Computed values

1. GaAl<sub>2</sub>As<sub>3</sub>, slab model of the (100) surface, ~8 Å slab cut parallel to {110} of the cubic parent structure, with Sb occupying the outermost As sites: r²SCAN CBM depth below vacuum 4.03 eV
2. ordered Al<sub>0.25</sub>Ga<sub>0.75</sub>As [Cm], (010) face, slab thickness = 4.0 Å: HSE06@PBE CBM depth below vacuum 3.45 eV
3. CsCl-type CsH, (110) face, slab thickness = 5.4 Å: HSEsol CBM depth below vacuum 0.64 eV
4. InTe [R3m], free-standing 2D crystal, thickness of 2 layers: PBE+D3(BJ) CBM depth below vacuum 4.04 eV